{"formula": "V2N", "sg": "P-31m, No. 162", "case": "Fe interstitial", "xc": "PBEsol on r2SCAN geometries", "remark": "not checked against measurements", "Fe defect formation energy (reference: elemental bulk Fe) [eV]": 3.34}
{"formula": "Mo3Si", "sg": "Pm-3n", "case": "interstitial Zn", "xc": "DFT (r2SCAN)", "remark": "not checked against measurements", "Zn defect formation energy (reference: elemental bulk Zn) [eV]": 6.07}
{"formula": "an extra Mg atom in amorphous Ta40W35Si25", "case": "relaxed from the largest voids, mean over sites", "xc": "DFT (r2SCAN)", "remark": "not checked against measurements; a learned potential made the glass; the glass settled further at some sites", "formation energy in the Mg-rich limit (bulk Mg reference) [eV]": 2.03}
{"formula": "NiSi2", "sg": "Fm-3m, No. 225", "case": "Ru incorporated on the Si sublattice", "xc": "DFT (r2SCAN)", "remark": "not checked against measurements", "Ru impurity formation energy, referenced to bulk Ru and bulk Si [eV]": -0.34}
{"formula": "Mo2C", "sg": "Pbcn, No. 60", "case": "bound S–vacancy pair, with the vacancy on the C site,, S coordinated by 6 Mo, vacancy formation energy included, S from H2S releasing H2, removed C referenced to elemental C", "xc": "r2SCAN+rVV10 on rescaled r2SCAN geometries", "remark": "not checked against measurements", "solution energy E_sol excluding zero-point energy [eV]": 2.01, "solution energy including r2SCAN zero-point energy [eV]": 1.95}
{"formula": "CoSi", "sg": "P2_13, No. 198", "case": "bound He–vacancy pair, with the vacancy on the Si site,, He surrounded by 7 Co and 6 Si, including the cost of creating the vacancy, relative to gas-phase He and pure elemental Si", "xc": "r2SCAN+rVV10 on rescaled r2SCAN geometries", "remark": "not checked against measurements", "solution energy E_sol excluding zero-point energy [eV]": 4.92, "solution energy including r2SCAN zero-point energy [eV]": 5.02}
{"formula": "ZrSi2", "sg": "Cmcm, No. 63", "case": "Pd incorporated on the Si sublattice, most stable of the symmetry-inequivalent sites", "xc": "RPBE on r2SCAN geometries", "remark": "not checked against measurements", "Pd impurity formation energy, referenced to bulk Pd and bulk Si [eV]": -0.61}
{"formula": "TiAl3", "sg": "I4/mmm", "case": "Cr on Al's site, the lowest of the inequivalent sites", "xc": "optB86b-vdW on r2SCAN geometries", "remark": "not checked against measurements", "Cr impurity formation energy, referenced to bulk Cr and bulk Al [eV]": 1.55}